{"compound": "SbAsTeSe2", "space_group": "R3m", "method": "r²SCAN+rVV10", "formation energy [eV per atom]": -0.16}
{"compound": "Mg3BN3", "space_group": "P63/mmc", "method": "DFT-HSE06", "formation energy [eV per atom]": -0.90}
{"compound": "AgPrAs2", "space_group": "Pnma", "method": "DFT-r2SCAN", "formation energy [eV per atom]": -0.90}
{"compound": "Ta3B4", "space_group": "Immm", "method": "DFT-r2SCAN", "formation energy [eV per atom]": -0.83}
{"compound": "Cu2SiTe3", "space_group": "Cc", "method": "r²SCAN+rVV10", "formation energy [eV per atom]": -0.09}
{"compound": "FeTl3Cl5", "space_group": "I4/mcm", "method": "DFT-r2SCAN", "formation energy [eV per atom]": -1.17}
{"compound": "ZnCuAgGeTe4", "space_group": "I-4", "method": "DFT-r2SCAN", "formation energy [eV per atom]": -0.21}
{"compound": "CuBe2GaSe4", "space_group": "I-42m", "method": "r²SCAN+rVV10", "formation energy [eV per atom]": -0.73}